DFT results

At the DFT (PBEsol) level, Cd4Nb5Ta (space group Cmmm) shows an E_f of 0.11 eV atom⁻¹.
According to r2SCAN meta-GGA, the Pd8NbTi2(001) surface (space group C2/m) (12.0 Å thin film) has a work function Φ of 4.02 eV.
At the r2SCAN meta-GGA level, Ta substituting for Ca in orthorhombic CaZrO3 (space group Pnma) (1 in 8) (remark: doubtful: the result may have an error that comes from the set-up or the analysis) shows an average of the 8 shortest interatomic distances from the doping site of 2.428 Å.
At the HSE06 hybrid DFT level, a neutral vacancy on the aluminum sublattice (VAl) (next to 2 As and 2 Sb) in Al3InAs2Sb2 (space group P-4m2) (32-atom supercell, elemental reference states) (remark: doubtful: it includes the strain energy of another functional's geometry) shows a formation energy of 3.89 eV.
At the DFT-LDA level, the rubidium copper trichloride(100) surface (space group I4/mmm) (6.8 Å thin film) shows an ionization energy of 6.77 eV.
At the r²SCAN+SOC level, Mo substituting for Ta in Ta2Pd (space group Fmmm) (1 in 18) shows a DOS near E_F (about ±0.4 eV) of 0.714 states/eV per atom.
According to HSE06 hybrid DFT, a substitutional zirconium impurity at the uranium site (ZrU) in C15 Ir2U (1 in every 8 substituted) has a DOS near E_F (about ±0.4 eV) of 0.771 states/eV per atom, a spin polarization around the Fermi energy of 18.20 % and a largest local spin magnetic moment μ_spin of 2.106 μ_B.
According to r2SCAN meta-GGA, a substitutional nickel impurity at the iron site (NiFe) (14-fold site) in Fe3ZrGe2 (space group P63/mmc) (1 in every 18 substituted) has an a-axis lattice constant of 4.002 Å, a lattice parameter c of 12.60 Å, an average of the 14 shortest interatomic distances from the doping site of 2.700 Å and a volumetric strain based on volume per atom of -0.070 %.
According to r2SCAN meta-GGA, the GeSi4(101) surface (space group I41/amd) (film thickness: 11.5 Å, termination: H) has a surface energy referenced to the bulk and molecular H2 of 0.177 J/m^2.
At the MS-PBEl level, Ag3Cd2Pd4 (space group Immm) (remark: doubtful: it includes the strain energy of another functional's geometry) shows a ΔE_mix vs. I4/mmm Pd4Ag5 and I4/mmm Pd4Cd5 of -33.42 meV/atom.
According to r2SCAN meta-GGA, the Al3Zn2NiY3(10-10) surface (space group P-62m) (6.0 Å thin film) has a work function Φ of 2.93 eV.
According to DFT (PBEsol), the AgCo2(10-10) surface (space group P-3m1) (4.5 Å thin film) has a DOS near E_F (about ±0.2 eV) of 0.999 states/eV per atom, a spin polarization around the Fermi energy of -69.40 % and a largest local spin magnetic moment μ_spin of 1.789 μ_B.
According to DFT (PBEsol), neptunium diantimonide (space group Cmce) has an E_f of -0.11 eV atom⁻¹.
At the PET-OMat-S (machine-learned potential) level, Ir4AgCu (space group Amm2) shows an average volume per atom of 14.6 Å³/atom.
At the r2SCAN meta-GGA level, a neutral gallium interstitial (Ga_i) in GaBa (space group P63/mmc) (24-site supercell) shows a largest displacement of a host atom of 0.598 Å.
At the r²SCAN0 level, a neutral vacancy on the tellurium sublattice (VTe) (site 4 of 4) in Zn6CdSe3Te4 (space group R3m) (42-site supercell) shows a computed widest band gap in the vicinity of the Fermi level of 1.633 eV and a computed gap between the highest occupied and lowest unoccupied levels of 1.633 eV.
At the PET-MAD-S 1.6 (machine-learned potential) level, a neutral Pd vacancy (next to 3 La and 6 Sn) in LaPdSn (space group P31m) (27-atom cell, from the pure elements) shows a formation energy of 1.74 eV.
According to AM05, the ZnSc2Mg(110) surface (space group P4mm) (4.4 Å thin film) (remark: doubtful: it includes the strain energy of another functional's geometry) has a surface energy per unit area of 1.24 J/m^2.
At the DFT (PBEsol) level, the PtPdRb2O4(010) surface (space group Amm2) (4.9 Å thin film) shows a work function Φ of 3.07 eV.
At the HSE06 hybrid DFT level, the Cu4MgCa2(101) surface (space group I4/mcm) (9.0 Å thin film) shows a work function Φ of 3.34 eV.
According to PET-MAD-S 1.6 (machine-learned potential), FrCuAs (space group C2/m) has a Hill-averaged shear modulus G_H of 10.98 GPa, an isotropic Young's modulus in the Voigt–Reuss–Hill (VRH) scheme of 28.69 GPa, a ν (Hill average) of 0.307, a polycrystalline longitudinal elastic wave velocity v_l of 2.506 km/s, a transverse acoustic velocity v_T in polycrystalline form of 1.323 km/s and a θ_D from the mean sound velocity of 138.8 K.
According to LAK, tetragonal chromium monoboride (space group I41/amd) has a DOS near E_F (about ±0.4 eV) of 0.566 states/eV per atom.
At the r2SCAN meta-GGA level, a neutral O vacancy in Mg2GeO4 (space group Fddd) (28-atom cell) shows a largest displacement of a host atom of 0.333 Å.
At the AM05 level, a neutral vacancy on the silicon sublattice (VSi) (next to 1 Ge and 3 Sn) in SnGeSi3 (space group C2/m) (30-site supercell) shows a DOS near E_F (about ±0.4 eV) of 0.203 states/eV per atom.
At the DFT-LDA level, Y substituting for Cd in chalcopyrite CdSiAs2 (space group I-42d) (1 in 8) (remark: doubtful) shows a total magnetization of the cell of 0.009 μ_B and a largest local spin magnetic moment μ_spin of 0.001 μ_B.
According to DFT (PBEsol), a substitutional phosphorus impurity at the antimony site (PSb) (site 2 of 3) in Al2AsSb (space group Cm) (1 in every 8 substituted) has a DOS near E_F (about ±0.4 eV) of 0.301 states/eV per atom.
According to HSE06 hybrid DFT, a substitutional antimony impurity at the tellurium site (SbTe) in Mo2WS5Te (space group P3m1) (1 in every 7 substituted) (remark: doubtful) has a total magnetization of the cell of 0.500 μ_B and a largest local spin magnetic moment μ_spin of 0.088 μ_B.
According to HSE06 hybrid DFT, the AlScGe(100) surface (space group P4/nmm) (15.4 Å thin film) has a DOS near E_F (about ±0.2 eV) of 0.415 states/eV per atom.
According to GW (G₀W₀@PBE), a neutral O interstitial in Ba2LaTaO6 (space group R-3) (30-atom cell) has a computed widest band gap in the vicinity of the Fermi level of 4.873 eV and a computed gap between the highest occupied and lowest unoccupied levels of 4.873 eV.
According to DFT (PBEsol), In12SeS3 (space group R-3m) has an average volume per atom of 24.9 Å³/atom.
According to HSEsol, the barium orthogermanate(001) surface (space group I4/mmm) (6.5 Å thin film) has an E_vac − E_CBM of 0.70 eV.
At the PBEsol+DMFT level, fcc Fe (space group Fm-3m) shows a largest screened d-shell local moment in the paramagnetic phase of 1.650 μ_B and a largest instantaneous d-electron local moment of 2.353 μ_B.